Computed values

the reaction Al(CH3CH(CH2)CH3)2* + ZrI4* → Al(CH3CH(CH2)CH3)2I* + ZrI3* on Al-terminated D023-ZrAl3(110) / harmonic transition-state theory on RPBE//rev-vdW-DF2 (remark: close to its periodic image, so may depend on the cell's size) / base-10 logarithm of the per-site forward rate constant in s⁻¹ at 200 °C and unit coverages 4.8 / base-10 logarithm of the per-site forward rate constant in s⁻¹ at 300 °C and unit coverages 6.2 / base-10 logarithm of the per-site forward rate constant in s⁻¹ at 400 °C and unit coverages 7.2 / log10(k$_{rev}$/s⁻¹) at 300 °C, per site at unit coverages 8.1
one Fe adatom on a bare (001)-oriented surface of the tetragonal W$_2$N polymorph with the β-Mo$_2$N crystal structure / RPBE (remark: the same calculation in r2SCAN+rVV10 missed its lab check on metal adatoms; the adatom is only metastable, as it can enter the surface; the adatom is metastable, as it's lower once it enters or rearranges the surface; the surface is metastable, as it has a lower form) / atomic adsorption energy with respect to the isolated atom (negative means binding) -3.548 eV
bare ruthenium (0001) substrate, band of the antisymmetric Co-C stretch of CH bonded to two C and Co (one mode per cell) at the reacting site after the step CoCp(CO)2 → Co(C5H5)(CO)* + CO*, 1.0 nm² cell / rev-vdW-DF2 (remark: such values missed their lab check in r2SCAN+rVV10; the product may have lower forms) / harmonic normal-mode frequency 357 cm^-1
diamond cubic Si (Fd-3m), Au on Si's site next to interstitial O, net spin 0 μB at charge +1 and 1 μB at charge 0 / DD-r²SCAN (remark: such values missed their lab check) / vertical photoluminescence energy for electron capture at charge +1 0.80 eV / vertical optical ionization energy, electron to the conduction band, initial charge state 0 0.98 eV / E$_{em}$ for hole capture at q = 0 (vertical, if radiative) 0.17 eV / vertical absorption energy for exciting a valence band electron to the defect at charge +1 0.35 eV
intermetallic Mo$_3$Al (Pm$\bar{3}$n, #223), interstitial carbon ($\mathrm{C_{i}}$) diffusion, at the highest saddle for diffusion in three dimensions, C next to 3 Mo and 2 Al / DFT (r2SCAN) / d$_{min}$(C-Mo) 1.91 Å / d$_{min}$(C-Al) 2.15 Å / separation of the carbon atom from the closest ideal C-neighboring molybdenum lattice site 1.56 Å / C jump distance 1.39 Å
antimony-doped α-Ga$_2$O$_3$ (R-3c), 6.25% Ga-site substitution, 2.6×10²¹ cm⁻³, periodic array of neutral dopants, at the undoped r2SCAN lattice, no spin-orbit coupling / HSE06 on r²SCAN geometries (remark: not checked against measurements) / calculated forbidden energy gap of the dopant-free host 4.616 eV / energy separation of filled and empty bands in the doped crystal at the calculated k-points 2.373 eV
AlSb:Cd (F-43m, [Cd] = 1.1×10²¹ cm⁻³, 6.25% of the Al sublattice), periodic array of neutral dopants, at the undoped r2SCAN+rVV10 lattice, no spin-orbit coupling / TASK on r²SCAN geometries (remark: not checked against measurements) / cell volume times rms matrix element of the dopant potential between valence states separated by 0.72 Å⁻¹ and lying 0.22 eV from the band edge 130 eV Å³
InGaZnO$_4$ in the amorphous phase, O atom (neighbours Ga at 1.92 Å (which has 5 O), In at 2.18 Å (4 O), In at 2.35 Å (6 O), In at 2.36 Å (6 O); 4.12 Å from the defect) at an O vacancy with one H 2.5 Å away (charge 0; as H on metal; the missing O was bonded to 2 In and 2 Zn; the metals nearest to the vacant site are In at 2.3 Å, Zn at 2.4 Å, Zn at 2.4 Å, In at 2.8 Å and Zn at 2.9 Å) / DFT (r2SCAN) (remark: a learned potential made the glass; it may ionize in a larger cell; this form is never the stable one in HSE06) / local s spin magnetization inside the PAW sphere 0.013 electrons / p-electron spin moment of the atom within its PAW sphere 0.045 electrons
rhombohedral lanthanum aluminate (R$\bar{3}$c, #167), hydrogen interstitial complexed with a substitutional nitrogen impurity at the oxygen site ($\mathrm{H_{i}}$–$\mathrm{N_{O}}$), in its lowest form at each charge / DD-r²SCAN (remark: rough, as the host's stress is far from linear; the pair may not be bound; not checked against measurements) / ∂(ε(0/-2) − E$_{VBM}$)/∂P 14 meV/GPa / pressure coefficient of the (0/-2) transition level relative to the conduction band, as depth below the CBM -23 meV/GPa
rhombohedrally stacked bilayer MoSi$_2$N$_4$ (AbBcBbA–BcCaCcB), at -4% biaxial strain, sites lettered from the bottom, anions in capitals / rev-vdW-DF2 with spin-orbit coupling (remark: not checked against measurements) / VB edge position at K relative to E$_{vac}$ on the upper side -5.942 eV / VBM weight on layer 1 from the bottom 100 % / VBM weight on layer 2 from the bottom 0.00 % / vacuum-aligned CBM at K (top-side vacuum reference) -3.395 eV / layer-projected weight of the conduction band minimum (CBM) on layer 1 from the bottom 0.00 % / layer-projected weight of the conduction band minimum (CBM) on layer 2 from the bottom 100 %
H$_3$O⁺-assisted hydrolysis of SiF$_3$–OSi(OH)$_3$ (a cluster mimicking SiO$_2$) at the Si–O bond in water, no further explicit waters, etchant at 1 mol/L, associative path / ωB97M-V/SMD//B3LYP-D4 (remark: this method missed its lab check; the change with temperature is unreliable; with so few waters the barrier may be far off) / ΔG‡(80 °C, largest rise from reactants or any earlier minimum) 116.8 kJ mol⁻¹ / log10 of the Eyring rate constant per bond (s⁻¹) at 80 °C and 1 M etchant -4.4 / ΔG‡(160 °C, largest rise from reactants or any earlier minimum) 126.8 kJ mol⁻¹ / log10 of the Eyring rate constant per bond (s⁻¹) at 160 °C and 1 M etchant -2.3
Ga-doped polar orthorhombic Hf$_{0.25}$Zr$_{0.75}$O$_2$ (Pca2₁) with Ga on 6.25% of cation sites and charge-compensating vacancies on 1.56% of O sites, stress-free, one quasi-random Zr23Hf7Ga2O63 cell, uniform polarization reversal with oxygen crossing the cation planes, through Pbcm / r²SCAN+rVV10 (remark: not checked against measurements) / switching barrier E$_b$ 130.4 meV per formula unit / end-point energy difference of the switching path (final minus initial) at fixed dopant arrangement 8.2 meV per formula unit / spontaneous polarization P$_s$ (half the switched charge along c) 71.8 μC/cm²